With r²SCAN, we obtain for Pd3Au [R-3m] a density of states within about 0.4 eV of the Fermi energy of 1.308 states/eV per atom and a Γ-point frequency of the computational cell's topmost phonon branch of 198.9 cm⁻¹. Calculations on La<sub>2</sub>PtGe<sub>3</sub> [Pmm2] with GGA-PBEsol yield a density of states within about 0.4 eV of the Fermi energy of 0.473 states/eV per atom. Calculations on Ba<sub>6</sub>InGaO<sub>10</sub> [I-42m] with GGA-PBEsol yield a density of states within about 0.4 eV of the Fermi energy of 1.051 states/eV per atom. Calculations on yttrium dicarbide (YC<sub>2</sub>) [Fmmm] with HISS+SOC yield a density of states within about 0.4 eV of the Fermi energy of 0.219 states/eV per atom. Calculations on Sc<sub>3</sub>Hf<sub>2</sub>AlRh<sub>6</sub> [Immm] ((010) in-plane biaxial strain of -3.6%, no out-of-plane cell relaxation) with r²SCAN+SOC yield a density of states within about 0.4 eV of the Fermi energy of 0.552 states/eV per atom, an E(ε) − E(0) of 50.69 meV/atom and a mean in-plane stress σ<sub>∥</sub> (positive = tensile) of -14.81 GPa. Calculations on Ti<sub>2</sub>TaMoNb<sub>2</sub>C<sub>6</sub> [C2] with GGA-PBEsol (remark: doubtful: it relaxed to a cell whose proportions differ from the given one's by over 8%) yield a density of states within about 0.4 eV of the Fermi energy of 0.342 states/eV per atom, an arithmetic mean of the Voigt and Reuss shear moduli of 217.4 GPa, a modulus of elasticity (Hill average) of 530.0 GPa, a Γ-point frequency of the computational cell's topmost phonon branch of 716.5 cm⁻¹, a ΔE<sub>mix</sub> vs. Imm2 TiTaNbC<sub>3</sub> and Imm2 TiMoNbC<sub>3</sub> of -2.467 meV/atom and a ν (Hill average) of 0.218. Calculations on cubic perovskite BaNbO<sub>3</sub> with rSCAN yield a density of states within about 0.4 eV of the Fermi energy of 0.261 states/eV per atom. Calculations on CoRuPd<sub>2</sub>Si<sub>2</sub> [P-4m2] with HSE yield a density of states within about 0.4 eV of the Fermi energy of 0.212 states/eV per atom, a spin polarization near E<sub>F</sub> of -40.70 % and a maximum atom-resolved spin moment of 2.007 μB. Calculations on Mg3Y6Cu2Ni [Cmmm] with vdW-DF3-opt1 yield a density of states within about 0.4 eV of the Fermi energy of 0.850 states/eV per atom and a ΔE<sub>mix</sub> vs. P4/mmm MgY<sub>2</sub>Cu and P4/mmm MgY<sub>2</sub>Ni of -4.572 meV/atom. Calculations on BaSrCaFeO<sub>5</sub> [Imm2] with r²SCAN+rVV10 yield a density of states within about 0.4 eV of the Fermi energy of 0.308 states/eV per atom, a spin polarization near E<sub>F</sub> of -27.22 % and a maximum atom-resolved spin moment of 2.536 μB. Calculations on vanadium monophosphide (VP) [P-6m2] with HSE yield a density of states within about 0.4 eV of the Fermi energy of 0.281 states/eV per atom. With r²SCAN+SOC, we obtain for VCuPd<sub>2</sub> [P4/mmm] a density of states within about 0.4 eV of the Fermi energy of 0.824 states/eV per atom. With r²SCAN, we obtain for Co<sub>9</sub>Ni<sub>2</sub>Ir [P-62m] a density of states within about 0.4 eV of the Fermi energy of 0.777 states/eV per atom, a spin polarization near E<sub>F</sub> of -59.82 %, a Γ-point frequency of the computational cell's topmost phonon branch of 279.7 cm⁻¹, a maximum atom-resolved spin moment of 1.926 μB and a ΔE<sub>mix</sub> vs. P-6m2 Co<sub>3</sub>Ni and P-6m2 Co<sub>3</sub>Ir of -20.72 meV/atom. Calculations on Cr<sub>2</sub>MoIr<sub>6</sub>Zn<sub>3</sub> [Cmmm] with GGA-PBEsol yield a density of states within about 0.4 eV of the Fermi energy of 0.633 states/eV per atom, an arithmetic mean of the Voigt and Reuss shear moduli of 131.1 GPa, a modulus of elasticity (Hill average) of 337.8 GPa, a Γ-point frequency of the computational cell's topmost phonon branch of 278.9 cm⁻¹, a ΔE<sub>mix</sub> vs. P4/mmm MoIr<sub>2</sub>Zn and P4/mmm CrIr<sub>2</sub>Zn of 6.941 meV/atom and a ν (Hill average) of 0.288. Calculations on niobium(IV) selenide (NbSe<sub>2</sub>) [P6<sub>3</sub>/mmc] with optB88-vdW yield a density of states within about 0.4 eV of the Fermi energy of 0.649 states/eV per atom. With WC, we obtain for Zr<sub>3</sub>Au<sub>6</sub>Fe<sub>2</sub>Co [C2/m] a density of states within about 0.4 eV of the Fermi energy of 0.702 states/eV per atom. Calculations on Ti<sub>4</sub>CoIrAl<sub>4</sub> [P-1] with v2-sregTM yield a density of states within about 0.4 eV of the Fermi energy of 0.745 states/eV per atom, a spin polarization near E<sub>F</sub> of -1.09 % and a maximum atom-resolved spin moment of 1.180 μB. With r²SCAN+SOC, we obtain for Ru2C [Pnnm] a density of states within about 0.4 eV of the Fermi energy of 0.916 states/eV per atom. Calculations on Mn<sub>3</sub>PdAs [P-4m2] with HSE yield a density of states within about 0.4 eV of the Fermi energy of 0.243 states/eV per atom and a maximum atom-resolved spin moment of 4.585 μB. With optB88-vdW, we obtain for TiNbTa<sub>4</sub>C<sub>6</sub> [C2/m] a density of states within about 0.4 eV of the Fermi energy of 0.320 states/eV per atom. Calculations on PtCd<sub>2</sub> [Fm-3m] with r²SCAN+SOC (remark: doubtful) yield a density of states within about 0.4 eV of the Fermi energy of 0.342 states/eV per atom. With GGA-PBEsol, we obtain for CrNb<sub>2</sub>CN<sub>2</sub> [Immm] ((010)-plane biaxial strain: -1.5%) a density of states within about 0.4 eV of the Fermi energy of 0.474 states/eV per atom, a Γ-point frequency of the computational cell's topmost phonon branch of 760.6 cm⁻¹, a maximum atom-resolved spin moment of 1.864 μB and a mean in-plane stress σ<sub>∥</sub> (positive = tensile) of -10.75 GPa. Calculations on In<sub>7</sub>N<sub>3</sub>As<sub>3</sub>Sb [Imm2] (ε_[001] = -1.6%, uniaxial) with WC yield a density of states within about 0.4 eV of the Fermi energy of 0.150 states/eV per atom. Calculations on Hf<sub>2</sub>ZrTi<sub>3</sub>N<sub>6</sub> [C2/m] with GGA-PBEsol (remark: doubtful: it relaxed to a cell whose proportions differ from the given one's by over 8%) yield a density of states within about 0.4 eV of the Fermi energy of 0.381 states/eV per atom, an arithmetic mean of the Voigt and Reuss shear moduli of 174.9 GPa, a modulus of elasticity (Hill average) of 434.0 GPa, a Γ-point frequency of the computational cell's topmost phonon branch of 560.5 cm⁻¹, a ΔE<sub>mix</sub> vs. R-3m HfTiN<sub>2</sub> and R-3m ZrTiN<sub>2</sub> of -0.279 meV/atom and a ν (Hill average) of 0.240. With HSE, we obtain for Ca<sub>2</sub>ScWO<sub>6</sub> [C2/m] a density of states within about 0.4 eV of the Fermi energy of 0.258 states/eV per atom. With optB88-vdW, we obtain for SnGe<sub>3</sub>S<sub>2</sub>Se<sub>6</sub> [Pm] a density of states within about 0.4 eV of the Fermi energy of 0.398 states/eV per atom. With HISS+SOC, we obtain for La<sub>2</sub>NiPd<sub>3</sub>As<sub>4</sub> [C222] a density of states within about 0.4 eV of the Fermi energy of 0.237 states/eV per atom and a ΔE<sub>mix</sub> vs. I4/mmm LaNi<sub>2</sub>As<sub>2</sub> and I4/mmm LaPd<sub>2</sub>As<sub>2</sub> of 14.62 meV/atom. With r²SCAN, we obtain for La<sub>2</sub>GaAl<sub>2</sub>Sn [Amm2] a density of states within about 0.4 eV of the Fermi energy of 0.420 states/eV per atom and a Γ-point frequency of the computational cell's topmost phonon branch of 360.7 cm⁻¹. Calculations on SnZr3STe7 [P3m1] with MS-PBEl yield a density of states within about 0.4 eV of the Fermi energy of 0.293 states/eV per atom. Calculations on AgPSe [Pnma] with optB86b-vdW yield a density of states within about 0.4 eV of the Fermi energy of 0.139 states/eV per atom. With HSE, we obtain for Ni<sub>3</sub>Sn<sub>2</sub>Pb [R32] a density of states within about 0.4 eV of the Fermi energy of 0.393 states/eV per atom. With GGA-PBEsol, we obtain for Sc6Bi2PS3 [C2/m] a density of states within about 0.4 eV of the Fermi energy of 0.438 states/eV per atom, an arithmetic mean of the Voigt and Reuss shear moduli of 49.19 GPa, a modulus of elasticity (Hill average) of 123.7 GPa, a ν (Hill average) of 0.258, a v<sub>L</sub> (polycrystal) of 5.182 km s⁻¹ and a transverse elastic wave velocity in the polycrystal of 2.961 km s⁻¹.